hydroxylated m-HfO2(-111) with 2.3 terminal and 2.3 bridging OH groups per nm², band of the rock of CH3 bonded to C (mixed with the twist of CH2 bonded to Al and C; wag of CH2 bonded to Al and C; the lower in wavenumber of 2 such; 4 modes per cell) at the reacting site after the step O-H* + AlEt3 → O-AlEt2* + C2H6, A_cell = 1.3 nm² by DFT (PBEsol) (remark: such values missed their lab check in r2SCAN+rVV10; the product may have lower forms) -> intensity-weighted mean harmonic frequency 906 1/cm
YAG (YAG) [Ia-3d, No. 230], interstitial gold by DD-RSH-CAM (remark: a lower state may be missing; a further charge may be stable; this method missed its lab check) -> lowest value of q among the stable charge states -1 e
Ge(111), with one H on each top Ge atom, etch step (*Ge)SiHF2 → *GeF + SiHF(g) (SiHF leaving), 1.25 nm² cell by HSE06-D3(BJ)//r2SCAN+rVV10 with a CCSD(T) cluster correction (remark: r2SCAN+rVV10 missed its lab check on barriers; the products lie above the transition state; the saddle covers only part of the step; the saddle may be that of another motion) -> forward barrier height ΔE‡ 2.97 eV, ΔE_overall (maximum of later-state minus earlier-state energy, incl. desorption) 3.61 eV
capacitor stack at 0 V (film: wurtzite Al0.67Sc0.33N (0001), both electrodes: Ru (0001)), 8 cation planes thick, ordered alloy with zigzag chains of the rarer cation, hcp Ru strained to fit the film, abrupt single-domain model, with 2/3 N added for each outermost cation at its top interface, at the top electrode by TASK on r2SCAN+rVV10 geometries (remark: the same calculation in r2SCAN+rVV10 missed its lab check; includes any change in the interface's bonding) -> ferroelectric modulation of the electron barrier height (polarisation away from minus towards the electrode) 0.39 eV
amorphous SiCN:H dielectric whose H atomic fraction is 21% (represented by Si46N32C26H28), reaction Si-C + H2 → Si-H + H-C of one molecule with one Si-C bond, one representative site, d(Si–C) = 1.9 Å, attacked Si bound to 3 N + 1 C, leaving C to 1 H + 3 Si, ∠Si–C–X = 87°, 123°, 136° by r2SCAN on r2SCAN+rVV10 geometries (remark: the same calculation in r2SCAN+rVV10 missed its lab check on reaction energies; the glass is a bond-switching model; this glass's gap and easiest reactions may be those of defects) -> reaction energy relative to the gas-phase molecule and the pristine glass (negative = exothermic) 2.20 eV
α-Al2O3 [R-3c], C on Al's site next to Ca on Al's site, charge -1, spin 1/2, about C1 symmetry, nucleus: Al with 6 O at 1.83 to 1.97 Å, 2.7 Å from the atom with the most spin by hybrid DFT (HSE06) (remark: the isotropic part lacks core polarization) -> isotropic ²⁷Al HFCC 32.5 MHz, ²⁷Al anisotropic hyperfine constant b (A∥ = a + 2b) 2.36 MHz
reaction Cu(hfac)(cod)* → Cu(hfac)* + cod* on Al-terminated θ-CuAl2(001) precovered with 15.9 Al per nm², 1.83 nm² cell, cod: 1,5-cyclooctadiene, hfac: hexafluoroacetylacetonate by harmonic transition-state theory on rev-vdW-DF2 (remark: this method missed its lab check on clean surfaces' barriers; the saddle has no imaginary mode on a rigid slab; the surface itself rearranges; may be too fast, as any rise to the separated fragments isn't counted) -> reactive sticking coefficient at 300 °C (log10) 0.0
amorphous oxide of In and Zn in the atomic ratio 2:1, In atom (bonded to 6 O; 3.34 Å from the defect) at an O vacancy (charge +2; the missing O was bonded to 1 In and 3 Zn; nearest metals Zn at 1.9 Å, Zn at 2.3 Å, Zn at 2.4 Å, In at 2.5 Å and In at 3.3 Å) by DFT (r2SCAN) (remark: such values missed their lab check, which had only other elements; a learned potential made the glass) -> ¹¹⁵In NQCC (C_Q) 132 MHz, electric-field-gradient (EFG) asymmetry η 0.56
α-cristobalite SiO2(101) with 4.9 single silanols per nm², band of the Si-O stretch of O bonded to Si and Zr (one mode per cell) at the reacting site before the step Zr-O-H* + HfCl4 → Zr-O-HfCl3* + HCl (earlier: ZrCl4 binds at O-H and loses Cl as HCl, then H2O replaces the grafted group's Cl with OH, releasing HCl (three times)), 1.6 nm² cell by DFT (PBEsol) (remark: such values missed their lab check in r2SCAN+rVV10) -> harm. freq. 1010 1/cm
Si dangling bond back-bonded to three O atoms near the Si(001)/SiO2 interface, model 4, 3.3 Å into the amorphous SiO2 from interface 1, total charge 0, reaction: Si• + HF → Si-F + H by DFT (r2SCAN) (remark: one path at one site in one model; not checked against measurements) -> reaction energy referenced to isolated reactants, with the products fully separated -1.04 eV
4H-silicon carbide, aluminum at the silicon position adjacent to carbon on the silicon site, 4H polytype, charge 0, spin 1/2, on the quasi-cubic site of Si and the quasi-cubic site of Si, about C1 symmetry, nucleus: Al with 4 C at 1.95 to 2.16 Å, part of the defect, 2.16 Å from the atom with the most spin by PBEsol on HSE06 geometries -> ²⁷Al quadrupolar coupling constant 10.6 MHz, Voronoi atomic spin population ρ 0.032 electrons
Si0.5Ge0.5(100)-(2×1), with one Cl on each dimer atom, C atom (in C8H24HfN4; bonded to 3 H and N; C-N 1.44 Å; one of 6 alike) of reacted Hf(NMe2)4 (turned into C8H24ClHfN4 (with Cl from the slab, on Si)), coverage 0.82 per nm² by PBEsol ΔSCF on r2SCAN+rVV10 geometries (remark: not checked against measurements; one random arrangement of the alloy; other products may be lower) -> C 1s binding-energy shift relative to gas-phase Hf(NMe2)4 (C bonded to 3 H and N), averaged over 8 atoms of this kind -0.22 eV
Sc-O cleavage reaction in the wet etch of Sc silicate by aqueous HF2⁻ (model cluster Sc(OH)2(H2O)-OSi(OH)3), 3 extra explicit H2O, [etchant] = 1 M, incoming ligand coordinates to the metal first by r2SCAN-D4/SMD//B3LYP-D4 (remark: this method missed its lab check; the metal has fewer neighbors than in many solids, so may react far more easily than its film; the metal may hold too few waters; ωB97M-V's barriers on metals are below measured ones; forms with a further bridge, which can be much lower, were left out) -> Gibbs free energy of activation ΔG‡ at 25 °C for the greatest climb from the reactants or any previously reached minimum 39.1 kJ mol⁻¹, log10(k_Eyring/s⁻¹) per bond at 25 °C with 1 mol/L etchant 5.9
unpassivated silicon (100) in the p(2×2) tilted-dimer structure, C atom (bonded to H and 2 C; one of 3 alike) of intact adsorbed aniline, adsorbate coverage of 0.85 per nm² by r2SCAN ΔSCF on r2SCAN+rVV10 geometries (remark: not checked against measurements) -> initial-state part of the C 1s shift (relative to C bonded to H and 2 C in gaseous aniline, a mean over 3 such atoms) 1.53 eV
wurtzite-phase Al0.67Sc0.33N(0001) layer between two platinum (111) contacts held at the same potential, 8 cation planes thick, ordered alloy with zigzag chains of the rarer cation, fcc Pt strained to fit the film, abrupt single-domain model, with Al in place of the metal of the electrode's first plane at its top interface, at the bottom electrode by RPBE on r2SCAN+rVV10 geometries (remark: the same calculation in r2SCAN+rVV10 missed its lab check; an electrode reconstructed; includes any change in the interface's bonding) -> ferroelectric modulation of the electron barrier height (polarisation away from minus towards the electrode) -0.39 eV
earliest transition state on the aqueous HF reaction path that cleaves the Zr-N bond of the oxidised Zr nitride surface cluster ZrF3-NH2, 3 further explicit waters, etchant at 1 mol/L, a path on which the metal first binds the new group; at this point: Zr-F forms and H transfer by ωB97M-V/SMD//B3LYP-D4 -> Wiberg bond order between the central Zr and the leaving N 0.42, central Zr atomic charge (IAO) 1.92 e, charge of the departing N atom in the intrinsic atomic orbital basis -0.77 e, Wiberg bond index of the forming Zr–F bond 0.07
O2_ads → 2 O_ads on Rh(211) (preadsorbed acac, 1.7 nm⁻²), 1.78 nm² cell, acac: acetylacetonate by rev-vdW-DF2 (remark: this method missed its lab check on clean surfaces' barriers) -> activation barrier for the back reaction starting from separately adsorbed products 2.61 eV
wurtzite gallium nitride, magnesium at the gallium position adjacent to zinc at the gallium position, μ_tot(q = -1) = 1 μB, μ_tot(q = -2) = 0 μB by HISS (remark: the pair isn't bound at some charges; this method missed its lab check) -> transition level ε(−/2−) measured from the VBM 1.37 eV, transition level ε(−/2−) measured down from the CBM 2.69 eV
amorphous Ga-Zn oxide (Ga:Zn = 1:1), Zn atom (bonded to 4 O; 2.22 Å from the defect) at interstitial H (charge -1; as a hydroxyl; nearest metals Zn at 2.2 Å, Zn at 2.3 Å, Zn at 2.4 Å, Zn at 2.5 Å and Zn at 2.8 Å) by DFT (r2SCAN) (remark: not checked against measurements; a learned potential made the glass; metals trap two of the electrons; includes a lasting rearrangement of the glass; without the cell's charged background, about 0.2 eV higher per unit of positive charge; with the core hole its sign may differ) -> initial-state Zn 1s core-level binding energy shift relative to the Zn average in the defect-free film 0.10 eV, defect-induced initial-state shift in the Zn 1s binding energy of the same atom 0.04 eV
a shorted capacitor of polar (Pca21) ZrO2 (001) between W(110) electrodes, 10 cation planes thick, bcc W strained to fit the film, abrupt single-domain model, polarization counted from cubic fluorite, planes counted from the interface that the polarization points away from by r2SCAN+rVV10 (remark: not checked against measurements) -> DOS at the Fermi level in cation layer 1 0.088 per eV per cation, DOS at the Fermi level in cation layer 2 0.0054 per eV per cation, DOS at the Fermi level in cation layer 3 0.00025 per eV per cation, DOS at the Fermi level in cation layer 4 1.7e-05 per eV per cation, DOS at the Fermi level in cation layer 5 1.4e-06 per eV per cation, DOS at the Fermi level in cation layer 6 3.2e-06 per eV per cation
Ag at the coincidence interface of Cu(111) with two sheets of 2H-MoS2, one solute atom per 1.04 nm², with MoS2 strained -0.2% and -0.2% to fit a 19:12 surface-cell match at 6.6° rotation by rev-vdW-DF2 (remark: the same calculation in r2SCAN missed its lab check; an idealized interface, with no sites tried inside the MoS2; includes a transfer of charge that parted faces wouldn't have) -> Rice-Wang strengthening energy per solute atom (positive = strengthening, negative = embrittling), solute remaining on the MoS2 surface 1.81 eV
rutile germanium dioxide, palladium at the germanium position, charge -1, spin 1/2, about C2h symmetry, nucleus: Ge with 6 O at 1.80 to 1.92 Å, 3.47 Å from the atom with the most spin, mean of 4 alike by hybrid DFT (HSE06) (remark: the isotropic part lacks core polarization) -> ⁷³Ge hyperfine principal value A1 (ordered by increasing magnitude) -6.54 MHz, ⁷³Ge principal hyperfine coupling constant of intermediate magnitude -6.56 MHz, ⁷³Ge principal hyperfine coupling constant (largest in magnitude) -7.68 MHz
wurtzite zinc oxide, silver at the zinc position adjacent to nitrogen at the oxygen position, charge -1, spin 1/2, about C3v symmetry, nucleus: Zn with 4 O at 1.97 to 2.01 Å, 2.96 Å from the atom with the most spin by PBEsol on HSE06 geometries -> zinc-67 nuclear quadrupole coupling constant (NQCC) 6.44 MHz, Voronoi atomic spin population ρ 0.005 electrons
the product complex of the gas-phase ligand exchange Ta(CH3)3Cl2 + AlCl3 → Ta(CH3)2Cl3 + Al(CH3)Cl2, singlet by ωB97X-D3(BJ) -> r_Ta–C (bond cleaved in the reaction) 4.69 Å, bond order (Mayer) of the Ta–C bond broken on going from reactants to products 0.00, r_Al–Cl (bond cleaved in the reaction) 4.41 Å, bond order (Mayer) of the Al–Cl bond broken on going from reactants to products 0.00, r(Ta–Cl) for the bond made in the reaction 2.29 Å, Mayer bond order (MBO) of the Ta–Cl bond created during the reaction 1.24
bixbyite indium oxide, molybdenum at the indium position adjacent to an oxygen self-interstitial, charge 0, C1 symmetry, local vibrational mode: the 4th highest of 6, mostly of atoms other than the defect's O by DFT (r2SCAN) (remark: its lab check passed, but had no case like this; may lie within the host's longitudinal optical band) -> isotopic shift in harmonic frequency when the defect's ¹⁶O is replaced by ¹⁸O -3.2 1/cm, harmonic ¹⁶O → ¹⁸O isotope shift for an O atom 2.49 Å from the defect O atom -11.4 1/cm
adsorbed SiH3Cl on tetragonal MoSi2(112) (Si termination, 8.1 Cl/nm² preadsorbed), lateral cell area: 1.24 nm² by rev-vdW-DF2 (remark: this method missed its lab check on clean surfaces; the surface itself rearranges; the layer has a lower arrangement that the search missed; may include a further rebuilding of the surface) -> binding energy to the surface (negative if bound) -0.34 eV, weakening of adsorption relative to the clean surface (positive if weaker) 0.00 eV
amorphous In-Ga-Zn oxide (In:Ga:Zn = 5:1:6), Zn atom (bonded to 4 O; 2.04 Å from the defect) at an O vacancy holding two H (charge +2; as one H on metal and a hydroxyl; the missing O was bonded to 4 Zn; nearest metals Zn at 1.9 Å, Zn at 1.9 Å, Zn at 2.0 Å, Zn at 2.0 Å and Ga at 3.6 Å) by LAK on r2SCAN geometries (remark: such values missed their lab check; a learned potential made the glass) -> ⁶⁷Zn C_Q 38.0 MHz
Ru [P63/mmc], cleavage through a sheet of Ni on Ru sites in the (0001) plane, 3.95 Ni per nm² or 1 per 4 primitive cells of the plane, neutral cell, cut between atomic planes 2.13 Å apart, with Ni on the relaxed surface after cleaving by DFT (r2SCAN) -> vacuum work function (of the face with Ni) 4.91 eV
amorphous oxide of In and Ga in the atomic ratio 1:2, O atom (bonded to 1 In and 2 Ga; 3.85 Å from the defect) at interstitial H (charge -1; as a hydroxyl; nearest metals Ga at 2.4 Å, In at 2.6 Å, Ga at 2.7 Å, Ga at 2.8 Å and Ga at 3.1 Å) by DFT (r2SCAN) (remark: not checked against measurements; a learned potential made the glass; metals trap two of the electrons, and in HSE06 such forms are almost never as stable as charge +1; includes a lasting rearrangement of the glass; without the cell's charged background, about 0.2 eV higher per unit of positive charge; with the core hole its sign may differ) -> initial-state O 1s core-level binding energy shift relative to the O average in the defect-free film 0.04 eV, defect-induced initial-state shift in the O 1s binding energy of the same atom 0.36 eV
N-terminated rock-salt TaN(111) barrier layer of 7 atomic planes between fcc Al(111) leads, stack listed bottom to top, 16:13:16 surface unit cells, maximum strain 0.5%, twist between close-packed rows of successive crystals 14° then 14°, leads aligned by LAK + Landauer transport (remark: the same calculation in r2SCAN missed its lab check on sharp joins of pure metals; an idealized interface; a form of nearly equal energy has another resistance; a layer is distorted or partly rebuilt) -> resistance-area product 13.6 fΩ m², Landauer–Büttiker conductance per unit area 0.06963 ×10¹⁵ S/m²
[AsO3(C6H5O2)]2- in aqueous media, tetrahedral, singlet, ligand bound by 1 phenolic O, protonated at phenolic O; ligand, in any protonation state: catecholate by B3LYP-D4/C-PCM with 12 explicit outer waters -> mean As–O(phenolic) bond length 1.832 Å, mean As=O distance 1.682 Å, total number of HBs donated to the outer solvating waters 0.00, H-bond count with outer waters (solute as acceptor) 8
bare NiSi(010), in the setting Pnma, whose b is the shortest axis, F atom (in F2S; bonded to S; F-S 1.63 Å) of reacted SF4 (split into F2S (on Ni) and 2 × F (on Si)), coverage 0.89 per nm² by RPBE ΔSCF on r2SCAN+rVV10 geometries (remark: its lab check passed, but had no case like this; the thin slab distorts; the surface is metastable, as it has a lower form; other products may be lower) -> F 1s core-level binding energy relative to EF (calibrated against one experimental peak) 684.82 eV